{"formula": "As2O5", "sg": "P2_12_12_1, no. 19", "case": "As vacancy, Wyckoff position 4a (0.12, 0.65, 0.9)", "xc": "r²SCAN with HSE06 band edges", "remark": "further charges may be stable", "(+1/0) thermodynamic transition level above the valence band edge [eV]": 1.79, "(+1/0) thermodynamic transition level below the conduction band edge [eV]": 1.98, "(0/-1) thermodynamic transition level above the valence band edge [eV]": 2.42, "(0/-1) thermodynamic transition level below the conduction band edge [eV]": 1.34, "(-1/-3) thermodynamic transition level above the valence band edge [eV]": 2.98, "(-1/-3) thermodynamic transition level below the conduction band edge [eV]": 0.79}
{"formula": "As2SO6", "sg": "P2_12_12, no. 18", "case": "As-site Sn", "xc": "DFT-HSE06", "(+1/0) thermodynamic transition level above the valence band edge [eV]": 1.51, "(+1/0) thermodynamic transition level below the conduction band edge [eV]": 4.29, "(0/-1) thermodynamic transition level above the valence band edge [eV]": 1.85, "(0/-1) thermodynamic transition level below the conduction band edge [eV]": 3.94}